DFT results

Compound, Space group, Case, Theory, Result, experiment
cubic TiBaO3, -, (110) plane strained biaxially by +2.4%, GW (G0W0@PBE), calculated min. direct gap 2.852 eV, "unstrained TiBaO3 (Pm-3m): band gap 3.41 eV (thermal gap from high-temperature equilibrium conductivity (above 600 C), conductivity minimum vs PO2)"
ZrHfGeSiO8, P-1, -, r2SCAN, mass density 6.509 g/cc; average nearest-neighbor distance 1.868 Å; unit-cell parameter a 4.605 Å; lattice parameter b 5.486 Å; cell length c 5.490 Å; average distance from the Zr site to its 6 nearest neighbors 2.078 Å, -